Simulation summary

At the RPBE at r2SCAN's lattice level, Si on Ga's site next to Zn on Ga's site in CuAu-I ordered InGaAs2 in P-4m2 (In and Ga in alternate (001) planes (the real alloy is mostly random), charge 0, Cs symmetry) shows a mean distance from Si to 4 As neighbours (for the defect's Si, 64-site cell, one k-point) of 2.403 Å.